Computed values

At the r2SCAN+rVV10 level, CsHfV12Sn7Sb7 (P-6m2) shows a formation energy per atom of -0.3 eV per atom.
At the r²SCAN level, NaY2Al7C7 (P-6m2) shows an atomic volume of 13 Å³/atom.